Calculated properties

When Cu incorporated on the Ni sublattice (Cu_Ni) in MnNi₂Al₄ [R3̄m] (1 in 8) is calculated with DFT (PBEsol), the density of states N(E) averaged over approximately EF ± 0.4 eV is 0.555 states/eV per atom, the spin polarisation near the Fermi level is -51.59 %, the total magnetic moment per cell is 6.043 μ_B and the maximum spin magnetic moment on a single atom is 1.725 μ_B.
When Ge incorporated on the vanadium sublattice (Ge_V) in VPt₃ [Pm3̄m] (1 in 8) is calculated with DFT (PBEsol), the density of states N(E) averaged over approximately EF ± 0.4 eV is 0.981 states/eV per atom, the spin polarisation near the Fermi level is 57.82 % and the maximum spin magnetic moment on a single atom is 1.421 μ_B.
We ran HSE06 hybrid DFT on neutral interstitial Ta (Taᵢ) in K₃Ta₂PbO₉ [P3̄m1] (30-atom cell) and found that its density of states N(E) averaged over approximately EF ± 0.4 eV is 0.074 states/eV per atom.
When TiVB₂ [Pm] is calculated with r2SCAN meta-GGA, the density of states N(E) averaged over approximately EF ± 0.4 eV is 0.420 states/eV per atom and the ΔE_mix vs. Cmcm VB and Cmcm TiB is 9.336 meV atom⁻¹.
When Se substituting for S in TiS [P63/mmc] (1 in 18) is calculated with DFT (PBEsol), the density of states N(E) averaged over approximately EF ± 0.4 eV is 0.563 states/eV per atom.
When O incorporated on the N sublattice (O_N) in YZr₄N₄ [I4/m] (1 in 16) is calculated with SOGGA11, the density of states N(E) averaged over approximately EF ± 0.4 eV is 0.361 states/eV per atom.
When Bi incorporated on the Cu sublattice (Bi_Cu) in CuNi₂TeO₆ [R3] (1 in 4) is calculated with SOGGA11, the density of states N(E) averaged over approximately EF ± 0.4 eV is 0.521 states/eV per atom, the spin polarisation near the Fermi level is -9.51 %, the total magnetic moment per cell is 1.828 μ_B and the maximum spin magnetic moment on a single atom is 1.491 μ_B.
When Sc incorporated on the Ti sublattice (Sc_Ti) in TiNbGe [P4/nmm] (1 in 8) is calculated with HSE06 hybrid DFT, the density of states N(E) averaged over approximately EF ± 0.4 eV is 0.509 states/eV per atom.
We ran HSE06 hybrid DFT on a neutral B interstitial in Pd2CuIn [P4/mmm] (32-atom cell) and found that its density of states N(E) averaged over approximately EF ± 0.4 eV is 0.236 states/eV per atom.
We ran r2SCAN meta-GGA on NbPd₅Ag₂ [Fmmm] and found that its density of states N(E) averaged over approximately EF ± 0.4 eV is 0.447 states/eV per atom.
When IrNiCu₂Al₄ [Cmm2] is calculated with r2SCAN meta-GGA, the density of states N(E) averaged over approximately EF ± 0.4 eV is 0.271 states/eV per atom.
When a neutral Ti antisite on the Co site (Ti_Co) in Ti₂CrCo [P4/mmm] (32-atom cell) is calculated with BEEF-vdW, the density of states N(E) averaged over approximately EF ± 0.4 eV is 1.054 states/eV per atom.
When Yb4Rh7As6 [Im-3m] is calculated with DFT (PBEsol) (remark: doubtful), the density of states N(E) averaged over approximately EF ± 0.4 eV is 3.339 states/eV per atom and the spin polarisation near the Fermi level is -22.95 %.
When a neutral Pt-on-As antisite in CaPtAs [P-6m2] (24-atom cell) is calculated with sX-LDA, the density of states N(E) averaged over approximately EF ± 0.4 eV is 0.337 states/eV per atom.
When Zr substituting for La in LaRuFeP2 [I-4m2] (1 in 5) is calculated with r2SCAN+SOC, the density of states N(E) averaged over approximately EF ± 0.4 eV is 0.527 states/eV per atom.
We ran mTASK on neutral B at an interstitial site (Bᵢ) in Zr₃RhCu₂Al₃ [P31m] (27-atom cell) and found that its density of states N(E) averaged over approximately EF ± 0.4 eV is 0.510 states/eV per atom.
When TiAl2 [I4/mmm] is calculated with TM, the density of states N(E) averaged over approximately EF ± 0.4 eV is 0.647 states/eV per atom.
When HfZr₃Se₆Te₂ [P3m1] is calculated with TASK, the density of states N(E) averaged over approximately EF ± 0.4 eV is 0.124 states/eV per atom.
We ran HSE06 hybrid DFT on Lu incorporated on the Sc sublattice (Lu_Sc) (next to 1 In, 12 Ni and 3 Sc) in Sc₃Ni₈In [P3m1] (16.7% Lu) and found that its density of states N(E) averaged over approximately EF ± 0.4 eV is 0.474 states/eV per atom.
We ran HSEsol+SOC on Ni incorporated on the Co sublattice (Ni_Co) (next to 8 Si) in VCo₃Si₅ [I4̄m2] (1 in 12) and found that its density of states N(E) averaged over approximately EF ± 0.4 eV is 0.243 states/eV per atom.
When substitutional Zr (Zr_Ru) in hcp Ru (1 in 36) is calculated with HSE06 hybrid DFT, the density of states N(E) averaged over approximately EF ± 0.4 eV is 0.626 states/eV per atom.
When Cd incorporated on the Mg sublattice (Cd_Mg) (site 3 of 3) in Mg₅In₆Ga [Immm] (10% Cd) is calculated with DFT (PBEsol), the density of states N(E) averaged over approximately EF ± 0.4 eV is 0.387 states/eV per atom.
We ran HSE06 hybrid DFT on a neutral Ni-site vacancy (V_Ni) (site 2 of 2) in TaNi₆Ga [P6̄m2] (24-atom cell) and found that its density of states N(E) averaged over approximately EF ± 0.4 eV is 0.340 states/eV per atom.
We ran r2SCAN meta-GGA on neutral interstitial Y (Yᵢ) in Y₃RhSi₃ [P1̄] (28-atom cell) and found that its density of states N(E) averaged over approximately EF ± 0.4 eV is 0.488 states/eV per atom.